SevenNet-0 (machine-learned potential) gives LiOsF6 in R-3 an atomic volume of 14.2 A^3/atom.

r2SCAN predicts that Sc₆NiPt₃Cu₆ in No. 174 (pressurized to 6 GPa) has a cell parameter a of 6.499 Å, a volumetric mass density of 8.409 g/cm^3, an average nearest-neighbour interatomic distance of 2.573 Å, a smallest first-neighbour distance of copper of 2.464 Å, a maximum distance from Cu to its first-shell neighbors of 3.141 Å and a change in cell volume of -4.649 %.

HSE06 gives Ti₂MnRh₂AuGa₂ in No. 115 an atomic volume of 14.1 A^3/atom.

r2SCAN predicts that Ba₄Ga₃Pb in No. 25 has a ΔHf of -0.53 eV/atom.

HSE06 gives Ta₃In₂ in No. 166 (pressurized to 2 GPa) a computed band gap Eg of 0.00 eV.

PBEsol+SOC gives MoPt₃Co₂ in No. 187 an average DOS within approximately ±0.2 eV of the Fermi level of 1.167 states/eV per atom, a maximum site-projected spin moment of 1.874 Bohr magnetons and a maximum absolute local orbital moment of 0.081 Bohr magnetons.

r2SCAN predicts that Zn4C in Pm-3m has an atomic volume of 14.2 A^3/atom.

HSE06+D3 predicts that C₁₆H₂₄F₄CuN₂ in No. 5 has a mean distance between the fluorine site and the 3 closest atoms of 1.830 Å.

PBEsol+SOC predicts that γ-elemental uranium has an average DOS within approximately ±0.2 eV of the Fermi level of 3.438 states/eV per atom and a Fermi-surface average of vF of 3.034 10⁵ m/s.

HSE06 predicts that Nb3Mo2Ru in Cmmm (+1.5% biaxial strain in the (001) plane) has a computed band gap Eg of 0.00 eV.

r2SCAN predicts that GeS2 in P42/nmc (at 4 GPa) has a hole effective mass (harmonic mean over directions) of 1.144 m0.

PBEsol+D3 gives CZGeS (Cu₂ZnGeS₄) in No. 40 (remark: doubtful: the gap is so narrow that the bands may be inverted) an electron effective mass m* of 0.09 m0.

LDA gives Sr₂MgSO₆ in No. 225 a computed band gap Eg of 2.64 eV.

r2SCAN gives Cs₄Pd₂Te₃Se in No. 12 (Cm chemical order, 0% hetero-pairs) a ΔHf of -0.99 eV/atom.

r2SCAN gives VNiAs in No. 62 ([100] axis strained uniaxially by +2%) a cell parameter a of 6.285 Å, a lattice parameter b of 3.486 Å, a cell length c of 7.090 Å, a volumetric mass density of 7.891 g/cm^3, an average nearest-neighbour interatomic distance of 2.362 Å and a smallest first-neighbour distance of arsenic of 2.277 Å.

PBEsol+D3 predicts that LiLa₂AuO₂S₂ in No. 115 has a ΔHf of -2.45 eV/atom.

LDA predicts that SiH₈ in No. 119 (pressurized to 0.5 GPa) has an electron effective mass m* of 0.55 m0.

HSE06 gives SrCaTi₄O₁₀ in No. 1 an atomic volume of 13.1 A^3/atom.

r2SCAN predicts that HfCr₂TiN₂ in No. 6 (remark: doubtful) has a magnetic moment per atom of 0.36 μB per atom.

r2SCAN predicts that MnP-type NiSi in Pnma (+3.6% shear strain between [001] and [100]) has an average DOS within approximately ±0.2 eV of the Fermi level of 0.263 states/eV per atom, a ΔE vs. the undeformed cell of 7.070 meV per atom and a shear stress component of 5.245 GPa.

PBEsol predicts that NiCo5Ge3 in P63/mcm has an atomic volume of 11.2 A^3/atom.

PBEsol predicts that Ta₄Ru₃ in No. 191 has an atomic volume of 16.0 A^3/atom.

HSE06@PBE predicts that a sheet of PbI2 has an electron affinity of 3.68 eV.

AM05 predicts that CrRh₆Ru in No. 123 (remark: doubtful: it includes the strain energy of another functional's geometry) has a ΔHf of -0.03 eV/atom.